Within rev-vdW-DF2, a bilayer of MoSSe (Se-Mo-S from the bottom) on WSe2 in AbA AbA stacking (site order bottom to top, uppercase = anion, coherently strained layers) (remark: not checked against measurements; sensitive to the choice of valence shells) is found to have a total energy referenced to the AbA BcB-stacked structure of 70.74 meV per unit cell and an interlayer distance between facing atomic planes of 3.796 Å.

a parallel bilayer of WS2 in AbA AbA stacking (at +2% biaxial strain, sites lettered from the bottom, anions in capitals) was studied in HSE06-D3(BJ) on r2SCAN+rVV10 geometries (remark: not checked against measurements; sensitive to the layer spacing, which this method didn't relax), where its total energy referenced to the AbA BcB-stacked structure equals 126.75 meV per unit cell.

a bilayer of H-WSTe (S-W-Te from the bottom) on WSe2 with its upper layer shifted 1/6 of the cell's long diagonal from AbA AbA stacking (sites lettered from the bottom, anions in capitals, strained to a common lattice, AbA BcB is at 1/3) was studied in r2SCAN+rVV10 (remark: not checked against measurements), where its total energy referenced to the AbA BcB-stacked structure equals 50.63 meV per unit cell, its interlayer distance between facing atomic planes equals 3.513 Å and its potential step (top vacuum minus bottom vacuum) equals 1400.4 mV.

Within HSE06-D3(BJ) on r2SCAN+rVV10 geometries, a parallel-aligned WSe2 bilayer with the top layer shifted halfway from AbA BcB to AbA CaC stacking (εxx = εyy = +2%, atomic planes listed from the bottom, A/B/C for anions and a/b/c for cations) (remark: not checked against measurements; sensitive to the layer spacing, which this method didn't relax) is found to have a total energy referenced to the AbA BcB-stacked structure of 30.11 meV per unit cell.

a parallel bilayer of MoS2 midway between AbA BcB and AbA CaC stacking (at +2% biaxial strain, sites lettered from the bottom, anions in capitals) was studied in RPA@PBEsol on r2SCAN+rVV10 geometries (remark: not checked against measurements; sensitive to the layer spacing, which this method didn't relax), where its total energy referenced to the AbA BcB-stacked structure equals 12.12 meV per unit cell.

Within LDA, a bilayer of H-WSTe (S-W-Te from the bottom) on MoSe2 in AbA CaC stacking (sites lettered from the bottom, anions in capitals, strained to a common lattice) (remark: not checked against measurements) is found to have a total energy referenced to the AbA BcB-stacked structure of 9.34 meV per unit cell, an interlayer distance between facing atomic planes of 2.958 Å, a potential step (top vacuum minus bottom vacuum) of 1434.6 mV, a rigid-layer shear mode frequency of 17.4 cm-1 and an interlayer breathing mode of rigid layers of 29.1 cm-1.

a bilayer of WSSe (Se-W-S from the bottom) on WSe2 in AbA CaC stacking (sites lettered from the bottom, anions in capitals, strained to a common lattice) was studied in LDA (remark: not checked against measurements), where its total energy referenced to the AbA BcB-stacked structure equals -0.49 meV per unit cell, its interlayer distance between facing atomic planes equals 3.106 Å, its potential step (top vacuum minus bottom vacuum) equals -631.0 mV, its rigid-layer shear mode frequency equals 16.7 cm-1 and its interlayer breathing mode of rigid layers equals 26.0 cm-1.

Within optB86b-vdW, a parallel bilayer of H-MoTe2 midway between AbA BcB and AbA CaC stacking (εxx = εyy = +2%, atomic planes listed from the bottom, A/B/C for anions and a/b/c for cations) (remark: not checked against measurements; sensitive to the choice of valence shells) is found to have a total energy referenced to the AbA BcB-stacked structure of 24.71 meV per unit cell and an interlayer distance between facing atomic planes of 3.548 Å.

a bilayer of WSSe (Se-W-S from the bottom) on MoSSe (Se-Mo-S from the bottom) in AbA AbA stacking (sites lettered from the bottom, anions in capitals, strained to a common lattice) was studied in optB86b-vdW (remark: not checked against measurements; sensitive to the choice of valence shells), where its total energy referenced to the AbA BcB-stacked structure equals 66.28 meV per unit cell and its interlayer distance between facing atomic planes equals 3.708 Å.

a bilayer of WSSe (S-W-Se from the bottom) in AbA CaC stacking (stacking written from the bottom layer up, anion sites capitalized) was studied in r2SCAN+rVV10 (remark: not checked against measurements), where its total energy referenced to the AbA BcB-stacked structure equals 5.41 meV per unit cell, its potential step (top vacuum minus bottom vacuum) equals 1415.6 mV and its net electron gain of the top layer from the bottom layer equals 0.59 ×10¹² cm⁻².

a parallel bilayer of MoSe2 on WSe2 with its upper layer shifted 5/6 of the cell's long diagonal from AbA AbA stacking (sites lettered from the bottom, anions in capitals, strained to a common lattice, AbA BcB is at 1/3) was studied in r2SCAN+rVV10 (remark: not checked against measurements), where its total energy referenced to the AbA BcB-stacked structure equals 44.77 meV per unit cell, its interlayer distance between facing atomic planes equals 3.617 Å and its potential step (top vacuum minus bottom vacuum) equals -15.5 mV.